First-principles data

When a (022̄1) slab of Hf₂VIr₃ [R3̄m] is calculated with r2SCAN meta-GGA, the surface energy is 2.7 J m-2.
We ran r²SCAN, from the optical spectrum on Sc₄AsSe₂ [Cmcm] and found that its Drude plasma energy ħω_p is 2.13 eV.
We ran r2SCAN meta-GGA on a (1 0 3) slab of SrAu₂Al₂ [P4/nmm] and found that its work function Φ is 3.6 eV.
When RbSbTeO₆ [Imma] is calculated with r2SCAN meta-GGA, the ΔE_f is -1.5 eV atom⁻¹.
We ran GGA-PBEsol on Ta₃AlC [Cmcm] and found that its total magnetic moment per atom is 0.0 Bohr magnetons per atom.
We ran r²SCAN+rVV10 on CsCd [P1̄] and found that its density ρ is 4.40 g/cm3, its signed distance to the hull of all other phases (positive above) is 22 meV per atom, its atomisation energy per atom is 1.08 eV atom⁻¹ and its electronic DOS g(E_F) is 0.56 per eV per atom.
We ran r2SCAN meta-GGA on a (0001) slab of VFe₃Al₂ [P3̄m1] and found that its surface energy is 2.2 J m-2.
When a (2 1 1) slab of Pd₆Ag₂S [Fm3̄m] is calculated with r2SCAN meta-GGA, the surface energy is 1.4 J m-2.
When Y₄CuI₅ [C2/m] is calculated with HSE06 hybrid DFT, the calculated bandgap energy is 0.0 eV.
When NaGeTaO₅ [C2/c] is calculated with r²SCAN+rVV10, the highest AO figure of merit for longitudinal acoustic waves is 2.82 10⁻¹⁵ s³/kg, the highest value of the Brillouin figure n⁷p²/(ρv) is 101.4 10⁻⁹ m² s/kg, the pressure coefficient of the mean refractive index is 2.87 10⁻³ per GPa and the max. stress optical coefficient (SOC) is 11.15 per TPa.
When InAsTe₃ [P2₁/m] is calculated with HSE06 hybrid DFT, the mean atomic volume is 31 Å³/atom.
We ran r2SCAN meta-GGA on K₄CdP₂ [R3̄m] and found that its total magnetic moment per atom is 0.0 Bohr magnetons per atom.
When MnPtTeO₆ [P3̄1c] (gap: HSE06, wavelength: 589, thickness: 200) is calculated with r²SCAN+U, the calculated Kane energy E_P of the lowest direct interband transition is 0.00 eV.
We ran r2SCAN meta-GGA on SrCo₂Ga₃ [Cmcm] and found that its calculated bandgap energy is 0.0 eV.
We ran r²SCAN+U on NiAsO3 [P-31m] and found that its calculated direct gap E_g^dir is 2.96 eV and its calculated band-gap energy (incl. SOC) is 2.41 eV.
When β-copper tetraborate is calculated with Boltzmann equation in r²SCAN+U, the proportion of κ_lat due to intermode phonon tunnelling at 300 K (Boltzmann transport, r²SCAN+U) is 1.87 % and the mean relative phonon linewidth at 300 K (r2SCAN+U) is 0.6 %.